{"formula": "β-Si₃N₄(0001) functionalized with 6.0 NH₂ and 6.0 NH per square nanometer", "case": "reaction N-H* + SiMe2Cl2 → N-SiMe2Cl* + HCl (first ligand exchange), in-plane supercell area of 1.50 nm²", "xc": "transition-state theory on r²SCAN+rVV10", "remark": "this method missed its lab check on barriers", "log10 reaction rate (s⁻¹ per free site, from the gas, 1 Torr, 100 °C)": -4.8, "log10 reaction rate (s⁻¹ per free site, from the gas, 1 Torr, 200 °C)": -3.9, "log10 reaction rate (s⁻¹ per free site, from the gas, 1 Torr, 300 °C)": -3.3, "log10 reaction rate (s⁻¹ per free site, from the gas, 1 Torr, 400 °C)": -2.9, "log10(kf/s⁻¹) at 100 °C starting from the adsorbed pre-reaction complex": 2.1, "log10(kf/s⁻¹) at 200 °C starting from the adsorbed pre-reaction complex": 4.1}
{"formula": "the gas-phase dissociation SnCl3(hfac)⁺ → SnCl3 + hfac⁺ (rearranged)", "case": "hfac: hexafluoroacetylacetonato", "xc": "ωB97M-V//ωB97X-D3(BJ)", "remark": "not checked against measurements", "fragmentation energy at 0 K [eV]": 3.11}
{"formula": "AlF₃ (amorphous)", "case": "ligand transfer F* + AlH(CH3)2 → H* + AlF(CH3)2, which hands H to a top Al atom (originally bonded to 5 F), surface area of 1.39 nm² per cell", "xc": "r²SCAN+rVV10", "remark": "one site of one small amorphous model", "r(H-Al) at the TS, bond formed [Å]": 1.61, "r(Al-F) at the TS, bond formed [Å]": 1.76, "interatomic Al-H distance in the activated complex (bond cleaved by the reaction) [Å]": 2.46, "interatomic F-Al distance in the activated complex (bond cleaved by the reaction) [Å]": 1.93, "lower bound on the magnitude of the transition-state imaginary frequency [cm-1]": 128}
{"formula": "HfB2", "sg": "P6/mmm", "case": "H migration by the interstitial mechanism, no tunneling, in the fastest direction, within the (001) plane, under 1 bar of H2, as if the solution stayed dilute and no compound formed", "xc": "PBEsol + harmonic transition-state theory on rescaled r²SCAN geometries and vibrations", "remark": "not checked against measurements", "common logarithm of the permeability coefficient in atoms per metre per second at 100 °C": -9.8, "common logarithm of the permeability coefficient in atoms per metre per second at 400 °C": 2.9, "common logarithm of the permeability coefficient in atoms per metre per second at 800 °C": 8.7}
{"formula": "AlSb", "sg": "F-43m", "case": "interstitial Ag", "xc": "HSE06 hybrid DFT", "remark": "the guest may have taken a host atom's site", "shortest Ag–Al bond length, q = -1 [Å]": 2.53}
{"formula": "Al(CH₃)₂F adspecies on the Al termination of Ni₂Al₃(101̄1)", "xc": "detailed balance with unit sticking on rev-vdW-DF2", "remark": "this method missed its lab check on binding energies", "log10 of the thermal desorption rate constant k_des in s⁻¹ at 200 °C": -0.5, "log10 of the thermal desorption rate constant k_des in s⁻¹ at 300 °C": 2.6, "log10 of the thermal desorption rate constant k_des in s⁻¹ at 400 °C": 4.6}
{"formula": "aqueous cleavage of the Si-O bond of Si-OH at a bridgehead of the cage Si(OSiH2O)3SiH (a cluster model of SiO2) by H3PO4", "case": "associative attack at 1 molar etchant, with 3 more water molecules included explicitly", "xc": "r²SCAN-D4/SMD//B3LYP-D4", "remark": "this method missed its lab check; in ωB97M-V/SMD it lies below a neighboring minimum, so is no barrier from that side", "free energy of the hydrogen-transfer transition state TS2 with respect to the isolated reactants at 25 °C [kJ/mol]": 51.6}
{"formula": "amorphous 2:1:3 indium-gallium-zinc oxide", "case": "Zn atom (bonded to 4 O; 3.45 Å from the defect) at an O vacancy (charge +2; the missing O was bonded to 2 In and 2 Zn; nearest metals In at 2.4 Å, In at 2.4 Å, Zn at 2.6 Å, Zn at 3.4 Å and Zn at 3.5 Å)", "xc": "r2SCAN meta-GGA", "remark": "such values missed their lab check; a learned potential made the glass", "⁶⁷Zn NQCC (C_Q) [MHz]": 28.1, "asymmetry ηQ of the quadrupole coupling tensor": 0.83}